We ran r²SCAN+rVV10 on a free-standing 2D crystal of InGa<sub>2</sub>Se<sub>2</sub>S [Cm] (layer number N = 1) and found that its effective mass of electrons is 0.22 mₑ.
When HfZr<sub>4</sub>Nb<sub>2</sub>N<sub>7</sub> [C2/m] is calculated with PBE, the average bond length from Nb to its 6 closest atoms is 2.274 Å.
When a (10-11) slab of Sn<sub>4</sub>P<sub>3</sub> [R-3m] (3.5 Å thin film) is calculated with PBE, the work function Φ is 4.07 eV.
As measured, CdTe (phase not stated) has an ionisation energy of 5.78 eV (p-type, quoted as hole affinity). When the (11-20) surface of wurtzite CdTe [P63mc] (4.6 Å film) is calculated with PBEsol+D3, the ionisation energy is 5.50 eV.
We ran EAM (force field) on the (100) surface of Pt2Pd3 [C2/m] (8.1 Å film) and found that its surface formation energy is 1.97 J m⁻².
When a (001) slab of IrPt<sub>4</sub> [I4/m] (3.9 Å thin film) is calculated with SevenNet-0 (machine-learned potential), the surface formation energy is 1.89 J m⁻².
We ran SCAN on TaNbMoWAs<sub>8</sub> [Cm] and found that its D(E) averaged from about 0.4 eV below to about 0.4 eV above E<sub>F</sub> is 0.310 states/eV per atom.
We ran PBEsol on a (100) slab of GaAl<sub>2</sub>P<sub>2</sub>N [Imm2] (5.4 Å thin film) and found that its ionisation energy is 5.09 eV.
We ran PBE+D3(BJ) on TaS<sub>2</sub> [R-3m] and found that its D(E) averaged from about 0.2 eV below to about 0.2 eV above E<sub>F</sub> is 0.475 states/eV per atom and its average band velocity magnitude at E<sub>F</sub> is 5.435 10⁵ m/s.
When neutral V<sub>O</sub> in rutile (TiO<sub>2</sub>) (48-atom simulation cell, -1% equibiaxial strain parallel to (001)) is calculated with r2SCAN (remark: doubtful: the moment doesn't fit the electron count, so bands are partly filled on this k-mesh), the cell spin magnetic moment is 1.894 μ_B and the maximum local spin moment is 0.223 μ_B.
We ran HSE06 on In<sub>3</sub>Ga<sub>3</sub>Al<sub>2</sub>N<sub>8</sub> [Cm] and found that its calculated largest eigenvalue gap in the neighborhood of the Fermi level is 1.884 eV and its calculated energy separation between the highest filled and lowest empty states is 1.884 eV.
When a (010) slab of PtGeO<sub>3</sub> [Cc] (5.9 Å thin film) is calculated with PBEsol, the surface formation energy is 1.33 J m⁻².
In experiments on undoped ZnSe0.5Te0.5 (alloy, F-43m), the band gap is 2.12 eV. We ran r²SCAN+D3(BJ) on P<sub>Se</sub> (site 1 of 2) in Zn<sub>2</sub>SeTe [P2] (1 in every 6 substituted) and found that its calculated largest eigenvalue gap in the neighborhood of the Fermi level is 1.000 eV and its calculated energy separation between the highest filled and lowest empty states is 0.000 eV.
When neutral V<sub>Si</sub> (site 7 of 9) in GeSi<sub>3</sub> [P3m1] (simulation box of 48 atoms) is calculated with PBEsol, the mean outward relaxation of the nearest neighbours around the defect is -0.117 Å and the greatest distance moved by any host atom is 0.473 Å.
We ran SevenNet-0 (machine-learned potential) on a (100) slab of Ca<sub>4</sub>Bi<sub>2</sub>O [I4/mmm] (7.0 Å thin film) and found that its surface formation energy is 0.55 J m⁻².
We ran PBE0 on In<sub>2</sub>Ga<sub>3</sub>AlSb<sub>6</sub> [Pm] (remark: doubtful: it includes the strain energy of another functional's geometry) and found that its ΔH<sub>mix</sub> relative to In<sub>5</sub>AlSb<sub>6</sub> (Pm) and Ga<sub>5</sub>AlSb<sub>6</sub> (Pm) is 12.74 meV/atom.
When a (11-20) slab of PbSnSeTe [R3m] (8.9 Å thin film) is calculated with HSE06@PBE, the conduction band minimum below the vacuum level is 3.63 eV.
When HfPtSSe<sub>3</sub> [Cm] is calculated with PBE+D3(BJ), the lattice parameter a is 11.93 Å, the b-axis lattice constant is 3.684 Å, the lattice constant c is 6.042 Å, the density is 8.175 g/cc, the average nearest-neighbor distance is 2.513 Å and the angle between the a and c axes of the conventional cell is 100.7 deg.
In experiments on MgTe (P63mc), the formation enthalpy is -208 kJ/mol (wurtzite (B4), 298 K). When wurtzite MgTe [P6<sub>3</sub>mc] is calculated with PBEsol, the formation energy per atom is -0.82 eV/atom.
We ran r2SCAN on In<sub>5</sub>N<sub>4</sub>As [Imm2] and found that its D(E) averaged from about 0.2 eV below to about 0.2 eV above E<sub>F</sub> is 0.089 states/eV per atom.
We ran PBEsol on a neutral N interstitial in FeIr3 [Pm-3m] (32-atom cell) (remark: doubtful) and found that its D(E) averaged from about 0.4 eV below to about 0.4 eV above E<sub>F</sub> is 1.148 states/eV per atom, its cell spin magnetic moment is 3.755 μ_B and its maximum local spin moment is 0.538 μ_B.
Experiment gives SiO2 (phase not stated) an electron affinity of 0.9 eV. We ran PBEsol on a (0001) slab of alpha-quartz SiO<sub>2</sub> (5.5 Å thin film) and found that its conduction band minimum below the vacuum level is 4.74 eV.
When Pb<sub>Ga</sub> in a sheet of AlGaTe<sub>2</sub> (20% Pb doping) is calculated with r²SCAN+rVV10 (remark: doubtful), the conduction band minimum below the vacuum level is 4.15 eV.
We ran PBE on a neutral Zr-on-Hf antisite in HfZrCN [Pmn21] (32-atom cell) and found that its mean outward relaxation of the nearest neighbours around the defect is 0.013 Å and its greatest distance moved by any host atom is 0.016 Å.